one added water molecule (whole or as two hydroxyls) in amorphous In-Zn oxide (In:Zn = 1:1), at a site beside a void where it rests at charge 0 as two hydroxyls, with O bonded to Zn at 1.98 Å, Zn at 2.08 Å, In at 2.32 Å, and O bonded to Zn at 2.03 Å, Zn at 2.03 Å, In at 2.24 Å; HISS (remark: a learned potential made the glass; not checked against measurements, and a related check on crystals missed; one site in one model; includes a lasting rearrangement of the glass); dissociation energy ΔE_diss (intact molecule → two hydroxyls): -1.77 eV
one added water molecule (whole or as two hydroxyls) in amorphous In-Zn oxide (In:Zn = 1:2), at a site beside a void where it rests at charge 0 as two hydroxyls, with O bonded to Zn at 2.02 Å, In at 2.15 Å, In at 2.26 Å, and O bonded to Zn at 2.01 Å, Zn at 2.04 Å, In at 2.16 Å; r2SCAN (remark: a learned potential made the glass; not checked against measurements, and a related check on crystals missed; one site in one model); dissociation energy ΔE_diss (intact molecule → two hydroxyls): -0.64 eV
incorporated water (one molecule, as H2O or two hydroxyls) in amorphous In-Ga-Zn-O with [In]:[Ga]:[Zn] = 3:1:1, at a site beside a void where it rests at charge 0 as two hydroxyls, with O bonded to In at 2.20 Å, In at 2.21 Å, In at 2.42 Å, and O bonded to Ga at 1.88 Å, In at 2.16 Å; r2SCAN (remark: a learned potential made the glass; not checked against measurements, and a related check on crystals missed; one site in one model); dissociation energy ΔE_diss (intact molecule → two hydroxyls): -0.86 eV
one added water molecule (whole or as two hydroxyls) in amorphous In-Ga-Zn oxide (In:Ga:Zn = 1:3:2), at a site beside a void where it rests at charge 0 as two hydroxyls, with O bonded to Ga at 1.94 Å, In at 2.32 Å, and O bonded to Ga at 1.89 Å, In at 2.17 Å; DD-PBE0 (remark: a learned potential made the glass; not checked against measurements, and a related check on crystals missed; one site in one model); dissociation energy ΔE_diss (intact molecule → two hydroxyls): -0.21 eV
one added water molecule (whole or as two hydroxyls) in amorphous In-Zn oxide (In:Zn = 5:1), mean over sites beside voids; HISS (remark: a learned potential made the glass; not checked against measurements, and a related check on crystals missed); dissociation energy ΔE_diss (intact molecule → two hydroxyls): -0.85 eV
one added water molecule (whole or as two hydroxyls) in amorphous InGaZnO4 of low density (4.75 g/cm³), at a site beside a void where it rests at charge 0 as two hydroxyls, with O bonded to Zn at 2.08 Å, In at 2.22 Å, Zn at 2.23 Å, and O bonded to Zn at 2.01 Å, In at 2.36 Å, In at 2.37 Å; HSE06 (remark: a learned potential made the glass; not checked against measurements, and a related check on crystals missed; one site in one model); dissociation energy ΔE_diss (intact molecule → two hydroxyls): -0.47 eV
incorporated water (one molecule, as H2O or two hydroxyls) in amorphous In-Ga-Zn-O with [In]:[Ga]:[Zn] = 10:1:1, at a site beside a void where it rests at charge 0 as two hydroxyls, with O bonded to In at 2.24 Å, In at 2.24 Å, In at 2.25 Å, and O bonded to Zn at 1.95 Å, In at 2.15 Å; r2SCAN (remark: a learned potential made the glass; not checked against measurements, and a related check on crystals missed; one site in one model); dissociation energy ΔE_diss (intact molecule → two hydroxyls): -0.30 eV
incorporated water (one molecule, as H2O or two hydroxyls) in amorphous In-Ga-Zn-O with [In]:[Ga]:[Zn] = 2:1:1, at a site beside a void where it rests at charge 0 as two hydroxyls, with O bonded to Ga at 1.86 Å, Zn at 1.95 Å, and O bonded to Ga at 2.03 Å, Zn at 2.05 Å, In at 2.21 Å; HISS (remark: a learned potential made the glass; not checked against measurements, and a related check on crystals missed; one site in one model); dissociation energy ΔE_diss (intact molecule → two hydroxyls): -0.66 eV
one added water molecule (whole or as two hydroxyls) in amorphous Ga-Zn oxide (Ga:Zn = 1:5), at a site beside a void where it rests at charge 0 as two hydroxyls, with O bonded to Ga at 1.89 Å, Zn at 1.98 Å, and O bonded to Zn at 1.95 Å, Zn at 2.02 Å, Zn at 2.11 Å; HSE06 (relaxed in HSE06) (remark: a learned potential made the glass; not checked against measurements, and a related check on crystals missed; one site in one model); dissociation energy ΔE_diss (intact molecule → two hydroxyls): -1.44 eV
one added water molecule (whole or as two hydroxyls) in amorphous In-Ga-Zn oxide (In:Ga:Zn = 3:2:1), at a site beside a void where it rests at charge 0 as two hydroxyls, with O bonded to Zn at 2.08 Å, In at 2.13 Å, In at 2.25 Å, and O bonded to In at 2.13 Å, In at 2.46 Å; HSE06 (relaxed in HSE06) (remark: a learned potential made the glass; not checked against measurements, and a related check on crystals missed; one site in one model); dissociation energy ΔE_diss (intact molecule → two hydroxyls): 0.01 eV
one added water molecule (whole or as two hydroxyls) in amorphous Ga-Zn oxide (Ga:Zn = 1:1), at a site beside a void where it rests at charge 0 as two hydroxyls, with O bonded to Ga at 2.01 Å, Zn at 2.10 Å, Ga at 2.14 Å, and O bonded to Ga at 2.01 Å, Zn at 2.04 Å; r2SCAN (remark: a learned potential made the glass; not checked against measurements, and a related check on crystals missed; one site in one model); dissociation energy ΔE_diss (intact molecule → two hydroxyls): -0.26 eV
one added water molecule (whole or as two hydroxyls) in amorphous In-Ga oxide (In:Ga = 3:1), at a site beside a void where it rests at charge 0 as two hydroxyls, with O bonded to Ga at 2.17 Å, In at 2.21 Å, In at 2.29 Å, and O bonded to In at 2.16 Å, In at 2.19 Å, In at 2.35 Å; HISS (remark: a learned potential made the glass; not checked against measurements, and a related check on crystals missed; one site in one model); dissociation energy ΔE_diss (intact molecule → two hydroxyls): -1.23 eV
one added water molecule (whole or as two hydroxyls) in amorphous In-Ga-Zn oxide (In:Ga:Zn = 2:1:3), at a site beside a void where it rests at charge 0 as two hydroxyls, with O bonded to Zn at 1.92 Å, Zn at 2.01 Å, In at 2.25 Å, and O bonded to Zn at 1.92 Å, Zn at 2.06 Å, Zn at 2.20 Å; HISS (remark: a learned potential made the glass; not checked against measurements, and a related check on crystals missed; one site in one model); dissociation energy ΔE_diss (intact molecule → two hydroxyls): -0.41 eV
one added water molecule (whole or as two hydroxyls) in amorphous In-Ga-Zn oxide (In:Ga:Zn = 5:1:6), at a site beside a void where it rests at charge 0 as two hydroxyls, with O bonded to Zn at 2.01 Å, Zn at 2.18 Å, In at 2.21 Å, and O bonded to Ga at 2.04 Å, In at 2.35 Å, Zn at 2.38 Å; HSE06 (remark: a learned potential made the glass; not checked against measurements, and a related check on crystals missed; one site in one model; includes a lasting rearrangement of the glass); dissociation energy ΔE_diss (intact molecule → two hydroxyls): -0.53 eV
one added water molecule (whole or as two hydroxyls) in amorphous In-Ga oxide (In:Ga = 1:1), at a site beside a void where it rests at charge 0 as two hydroxyls, with O bonded to In at 2.12 Å, In at 2.17 Å, and O bonded to Ga at 1.99 Å, Ga at 2.09 Å, In at 2.27 Å; HSE06 (relaxed in HSE06) (remark: a learned potential made the glass; not checked against measurements, and a related check on crystals missed; one site in one model; includes a lasting rearrangement of the glass); dissociation energy ΔE_diss (intact molecule → two hydroxyls): -0.06 eV
one added water molecule (whole or as two hydroxyls) in amorphous In-Zn oxide (In:Zn = 1:5), at a site beside a void where it rests at charge 0 as two hydroxyls, with O bonded to Zn at 1.94 Å, Zn at 2.08 Å, Zn at 2.12 Å, and O bonded to Zn at 1.95 Å, Zn at 1.99 Å, Zn at 2.44 Å; HSE06 (remark: a learned potential made the glass; not checked against measurements, and a related check on crystals missed; one site in one model; includes a lasting rearrangement of the glass); dissociation energy ΔE_diss (intact molecule → two hydroxyls): -0.91 eV
single absorbed water molecule in amorphous Ga2O3 (as H2O or 2 OH), at a site beside a void where it rests at charge 0 as two hydroxyls, with O bonded to Ga at 1.90 Å, Ga at 1.97 Å, and O bonded to Ga at 1.91 Å, Ga at 2.02 Å; HISS (remark: a learned potential made the glass; not checked against measurements, and a related check on crystals missed; one site in one model); dissociation energy ΔE_diss (intact molecule → two hydroxyls): -0.45 eV
one added water molecule (whole or as two hydroxyls) in amorphous In-Ga-Zn oxide (In:Ga:Zn = 2:3:1), at a site beside a void where it rests at charge 0 as two hydroxyls, with O bonded to Zn at 2.03 Å, In at 2.17 Å, In at 2.49 Å, and O bonded to Zn at 2.00 Å, In at 2.18 Å, In at 2.29 Å; HISS (remark: a learned potential made the glass; not checked against measurements, and a related check on crystals missed; one site in one model); dissociation energy ΔE_diss (intact molecule → two hydroxyls): -0.99 eV
incorporated water (one molecule, as H2O or two hydroxyls) in amorphous In-Ga-Zn-O with [In]:[Ga]:[Zn] = 1:4:1, at a site beside a void where it rests at charge 0 as two hydroxyls, with O bonded to In at 2.10 Å, In at 2.20 Å, and O bonded to Zn at 1.97 Å, In at 2.16 Å; HSE06 (relaxed in HSE06) (remark: a learned potential made the glass; not checked against measurements, and a related check on crystals missed; one site in one model); dissociation energy ΔE_diss (intact molecule → two hydroxyls): -0.45 eV
single absorbed water molecule in amorphous In2O3 (as H2O or 2 OH), at a site beside a void where it rests at charge 0 as two hydroxyls, with O bonded to In at 2.16 Å, In at 2.29 Å, In at 2.31 Å, and O bonded to In at 2.12 Å, In at 2.24 Å, In at 2.63 Å; HSE06 (remark: a learned potential made the glass; not checked against measurements, and a related check on crystals missed; one site in one model); dissociation energy ΔE_diss (intact molecule → two hydroxyls): -0.86 eV
one added water molecule (whole or as two hydroxyls) in amorphous In-Ga oxide (In:Ga = 1:5), at a site beside a void where it rests at charge 0 as two hydroxyls, with O bonded to Ga at 1.88 Å, Ga at 1.90 Å, and O bonded to Ga at 1.96 Å, Ga at 2.10 Å; HISS (remark: a learned potential made the glass; not checked against measurements, and a related check on crystals missed; one site in one model); dissociation energy ΔE_diss (intact molecule → two hydroxyls): -0.28 eV
one added water molecule (whole or as two hydroxyls) in amorphous In-Ga-Zn oxide (In:Ga:Zn = 4:1:1), at a site beside a void where it rests at charge 0 as two hydroxyls, with O bonded to Zn at 2.08 Å, In at 2.26 Å, In at 2.26 Å, and O bonded to In at 2.09 Å, In at 2.17 Å; DD-PBE0 (remark: a learned potential made the glass; not checked against measurements, and a related check on crystals missed; one site in one model); dissociation energy ΔE_diss (intact molecule → two hydroxyls): -0.46 eV
incorporated water (one molecule, as H2O or two hydroxyls) in amorphous In-Ga-Zn-O with [In]:[Ga]:[Zn] = 1:1:4, mean over sites beside voids; HSE06 (remark: a learned potential made the glass; not checked against measurements, and a related check on crystals missed); dissociation energy ΔE_diss (intact molecule → two hydroxyls): -0.68 eV
one added water molecule (whole or as two hydroxyls) in amorphous In-Zn oxide (In:Zn = 1:3), at a site beside a void where it rests at charge 0 as two hydroxyls, with O bonded to Zn at 2.00 Å, Zn at 2.02 Å, Zn at 2.04 Å, and O bonded to In at 2.16 Å, Zn at 2.21 Å, Zn at 2.26 Å; HSE06 (remark: a learned potential made the glass; not checked against measurements, and a related check on crystals missed; one site in one model); dissociation energy ΔE_diss (intact molecule → two hydroxyls): -0.31 eV
incorporated water (one molecule, as H2O or two hydroxyls) in amorphous In-Ga-Zn-O with [In]:[Ga]:[Zn] = 2:1:2, at a site beside a void where it rests at charge 0 as a whole molecule, with O bonded to Zn at 2.07 Å; HSE06 (remark: a learned potential made the glass; not checked against measurements, and a related check on crystals missed; one site in one model); dissociation energy ΔE_diss (intact molecule → two hydroxyls): -0.02 eV
one added water molecule (whole or as two hydroxyls) in amorphous Ga-Zn oxide (Ga:Zn = 5:1), at a site beside a void where it rests at charge 0 as two hydroxyls, with O bonded to Ga at 1.93 Å, Ga at 2.10 Å, and O bonded to Ga at 1.90 Å, Ga at 1.97 Å; HSE06 (remark: a learned potential made the glass; not checked against measurements, and a related check on crystals missed; one site in one model); dissociation energy ΔE_diss (intact molecule → two hydroxyls): -0.03 eV
one added water molecule (whole or as two hydroxyls) in amorphous In-Ga-Zn oxide (In:Ga:Zn = 3:1:2), at a site beside a void where it rests at charge 0 as two hydroxyls, with O bonded to Ga at 2.10 Å, In at 2.31 Å, In at 2.42 Å, and O bonded to Ga at 1.93 Å, In at 2.12 Å, Zn at 2.40 Å; HSE06 (remark: a learned potential made the glass; not checked against measurements, and a related check on crystals missed; one site in one model; includes a lasting rearrangement of the glass); dissociation energy ΔE_diss (intact molecule → two hydroxyls): -0.82 eV